{"formula": "InGaZnO₄ in a low-density amorphous state at 5.53 g/cm³", "case": "In atom (bonded to 5 O; 3.47 Å from the defect) at interstitial H (charge +1; as a hydroxyl; nearest metals Ga at 2.4 Å, In at 2.7 Å, Ga at 2.8 Å, Zn at 2.9 Å and In at 3.5 Å)", "xc": "HSE06 on r2SCAN geometries", "remark": "such values missed their lab check, which had only other elements; a learned potential made the glass", "indium-115 quadrupolar coupling C_Q [MHz]": -274}